DFT results

Q: What does scalar-relativistic PBE0 give for an isolated pair of neutral Ge and Sr atoms (lowest electronic state found, relative to the separate atoms) (remark: not checked against measurements)?
A: The E_int at R = 0.7 Å is 601.6 eV, the E_int at R = 0.8 Å is 358.4 eV, the E_int at R = 0.9 Å is 226.4 eV, the E_int at R = 1 Å is 148.5 eV, the E_int at R = 1.1 Å is 99.08 eV and the E_int at R = 1.2 Å is 66.51 eV.